Simulation summary

crystal; space group; method; result
AgRhGeS4; Imma; HSE06 + SOC; "undoped conductivity over relaxation time (a, 900 K) 0.00076 ×10¹⁸ per Ω m s; undoped conductivity over relaxation time (b, 900 K) 0.00064 ×10¹⁸ per Ω m s; undoped conductivity over relaxation time (c, 900 K) 0.00069 ×10¹⁸ per Ω m s"
CoIrRh2; Pmmm; DFT-r2SCAN; field gradient's asymmetry (Co) 0.41